Calculated properties

We ran ωB97X-D3(BJ) on gaseous Ta(SiCl3)Cl4⁻ (doublet, rearranged, anion of: tetrachloro(trichlorosilyl)tantalum) and found that its zero-point energy is 0.286 eV.
We ran ωB97X-D3(BJ) on gaseous IrCl⁻ (quartet, anion of: iridium monochloride) (remark: a ground state's spin is unsure) and found that its zero-point energy is 0.016 eV and its harmonic wavenumber is 260 cm-1.
When gaseous Zn(NHMe) (name: (methylamido)zinc) is calculated with ωB97X-D3(BJ), the zero-point energy is 1.436 eV, the lowest harmonic wavenumber is 122 cm-1 and the highest harmonic wavenumber is 3575 cm-1.
We ran ωB97X-D3(BJ) on gaseous GaMe(iPr)⁺ (singlet, cation of: isopropyl(methyl)gallium) and found that its zero-point energy is 3.536 eV.
When gaseous Si(OH)(OtBu)3⁺ (doublet, cation of: tris(tert-butoxy)(hydroxy)silane) is calculated with ωB97X-D3(BJ), the zero-point energy is 10.759 eV.
When gaseous GaMe2(OH2)⁻ (singlet, in loosely held pieces, anion of: aquadimethylgallium) is calculated with ωB97X-D3(BJ), the zero-point energy is 2.486 eV.
We ran ωB97X-D3(BJ) on gaseous GeH2(SMe2) (name: (dimethyl sulfide)dihydridogermanium) and found that its zero-point energy is 2.511 eV.
We ran ωB97X-D3(BJ) on gaseous IrO2(OH)⁻ (doublet, anion of: hydroxodioxoiridium) and found that its zero-point energy is 0.529 eV, its lowest harmonic wavenumber is 209 cm-1 and its highest harmonic wavenumber is 3822 cm-1.
When gaseous Zn(SiH3) (name: (silyl)zinc) is calculated with ωB97X-D3(BJ), the zero-point energy is 0.643 eV, the lowest harmonic wavenumber is 263 cm-1 and the highest harmonic wavenumber is 2220 cm-1.
We ran ωB97X-D3(BJ) on gaseous RuS⁺ (sextet, cation of: ruthenium monosulfide) (remark: a ground state's spin is unsure) and found that its zero-point energy is 0.030 eV and its harmonic wavenumber is 476 cm-1.
When gaseous Mg(iPr)Cl (name: chloro(isopropyl)magnesium) is calculated with ωB97X-D3(BJ), the zero-point energy is 2.559 eV.
We ran ωB97X-D3(BJ) on gaseous EtCp⁺ (triplet, cation of: ethylcyclopentadienyl radical) (remark: a ground state's spin is unsure) and found that its zero-point energy is 3.752 eV.
We ran ωB97X-D3(BJ) on gaseous Cu(hfac)(vtms)⁻ (doublet, anion of: (hexafluoroacetylacetonato)(vinyltrimethylsilane)copper) and found that its zero-point energy is 6.009 eV.
We ran ωB97X-D3(BJ) on gaseous ZnCl(OtBu)⁺ (doublet, cation of: (tert-butoxo)chlorozinc) and found that its zero-point energy is 3.409 eV.
When gaseous InHMeCl⁺ (doublet, cation of: chlorohydrido(methyl)indium) is calculated with ωB97X-D3(BJ), the zero-point energy is 1.112 eV, the lowest harmonic wavenumber is 15 cm-1 and the highest harmonic wavenumber is 3265 cm-1.
When gaseous Mo(NtBu)2Cl2 (name: bis(tert-butylimido)dichloromolybdenum) is calculated with ωB97X-D3(BJ), the zero-point energy is 7.031 eV.
We ran ωB97X-D3(BJ) on gaseous ZrCp(OH)2⁺ (singlet, cation of: (cyclopentadienyl)dihydroxozirconium) and found that its zero-point energy is 3.025 eV.
We ran ωB97X-D3(BJ) on gaseous Ti(OiPr)3 (name: triisopropoxotitanium) and found that its zero-point energy is 8.046 eV.
We ran ωB97X-D3(BJ) on gaseous BH(OtBu) (name: (tert-butoxo)hydridoboron) and found that its zero-point energy is 3.738 eV.
We ran ωB97X-D3(BJ) on gaseous MoCpBr (name: bromo(cyclopentadienyl)molybdenum) and found that its zero-point energy is 2.301 eV.
We ran ωB97X-D3(BJ) on gaseous SnH2(C2H4) (name: (ethylene)dihydridotin) and found that its zero-point energy is 1.783 eV.
We ran ωB97X-D3(BJ) on gaseous MoO2(Me-amd) (name: (N,N'-dimethylacetamidinato)dioxomolybdenum) and found that its zero-point energy is 3.773 eV.
We ran ωB97X-D3(BJ) on gaseous SnCl4(NH3)⁻ (doublet, anion of: amminetetrachlorotin) and found that its zero-point energy is 1.168 eV.
We ran ωB97X-D3(BJ) on gaseous Mo(EtCp)(CO)2⁻ (singlet, anion of: dicarbonyl(ethylcyclopentadienyl)molybdenum) and found that its zero-point energy is 4.337 eV.